Calculated properties

Compound; System; Method; Remark; Result
4H-SiC; chlorine–fluorine defect pair (Cl_{C}–F_{i}), 4H polytype, charge 0, on the C site with 4 Si at 1.88 to 1.90 Å, atom: Si with 3 C at 1.85 Å and 3 Si at 2.48 to 2.54 Å, 2.7 Å from the defect; r2SCAN ΔSCF; "such values missed their lab check; the frozen core may make Si's shifts 10 to 20% too large"; "Si 2p core-level shift relative to the same site in the perfect crystal -1.24 eV; ΔEB(Si 2p) relative to the perfect-crystal Si site average -1.26 eV; initial-state contribution to the Si 2p core-level shift relative to the same site in the perfect crystal -0.63 eV; final-state contribution to the Si 2p core-level shift relative to the same site in the perfect crystal -0.61 eV"
nitrided SiO2 on Si0.75Ge0.25(110) strained to Si; "Si atom (bonded to 4 Si at 2.34 to 2.36 Å; 6.5 Å into the Si0.75Ge0.25 from the interface) in a stack"; HSE06 ΔSCF; "atoms' shifts narrowly missed their lab check; one small model of the interface; the frozen core made Si's shifts 12% too large in test molecules"; Si 2p core-level shift with respect to the mean binding energy in the Si0.75Ge0.25 interior 0.00 eV
SiO2 on the (0001) and (000-1) surfaces of 4H-SiC; "Si atom (bonded to 4 O at 1.57 to 1.76 Å; 2.6 Å from the defect's centre; 5.4 Å into the amorphous SiO2 from the interface at the C face (000-1) of 4H-SiC) at an O vacancy (charge +2; 3.8 Å into the amorphous SiO2 from the interface at the C face (000-1) of 4H-SiC) in a stack"; PBEsol ΔSCF on HSE06 geometries; "atoms' shifts narrowly missed their lab check; one small model of the interface; atoms move off their sites; the frozen core made Si's shifts 12% too large in test molecules"; "ΔEB(Si 2p) relative to the same atom in the defect-free system 1.82 eV; contribution of initial-state effects to the silicon 2p XPS shift compared with the same atom without the defect 1.76 eV; Si 2p ΔBE, final-state part (with defect minus without, same atom) 0.06 eV"
zinc-blende SiGe; phosphorus–oxygen defect pair (P_{Ge}–O_{i}), an ordered alloy, charge -1, atom: Si with 1 O at 1.72 Å, 1 P at 2.39 Å and 3 Ge at 2.41 to 2.59 Å, 1.7 Å from the defect; HSE06 ΔSCF on r2SCAN geometries; "such values missed their lab check; one k-point can split like atoms by about 0.3 eV; the frozen core may make Si's shifts 10 to 20% too large"; Si 2p core-level binding energy shift from the defect-free crystal 0.42 eV